{"compound": "AlN(0001), with three F for every four top Al atoms", "system": "surface Al atom (bonded to F and 3 N; 1.7 Å below the adsorbate-free surface's top heavy atom; one of 2 alike) beside reacted InMe3 (split into C2H6In (on Al and F) and CH3 (on Al)), coverage 1.00 per nm²", "method": "r2SCAN+rVV10", "remark": "the slab has an unscreened polarization field; other products may be lower", "r(Al-F) [Å]": 1.65, "shortest Al-N bond distance [Å]": 1.90, "longest Al–N bond length [Å]": 1.91}